Computed values

PBE0-D3(BJ)/SMD//B3LYP-D4 with no outer waters and a literature proton hydration energy gives the proton dissociation step [MoO(OH)(H2O)4]^2+ <=> [MoO(OH)2(H2O)3]^+ + H^+ in water (remark: the same calculation in ωB97M-V/SMD missed its lab check; the method's mean absolute error on like measurements is 4.1 log units) a −log₁₀ Ka (T = 25 °C) of -6.6.